DFT results

HISS predicts that O interstitial defect in amorphous InGaZnO4 (site hosting a peroxide anion at net defect charge 0, cation–O distances 1.91 and 2.08 Å (both Ga) for one atom, 2.00 Å (Zn) and 2.17 Å (In) for the other) (remark: a learned potential made the glass; not checked against measurements, and a related check on crystals missed; a single hole may be bound too weakly; one site in one model; a lower form of another sort isn't counted) has an Ec − ε(1-/0) of 0.92 eV and an ε(1-/0) − Ev of 2.38 eV.